DFT results

ωB97M-V//ωB97X-D3(BJ) predicts that the gas-phase dissociation GaMe2(NEt2)⁻ → GaMe(NEt2) + CH3⁻ (remark: not checked against measurements; the ion is at best metastable) has a dissociation energy D_0 of 3.00 eV.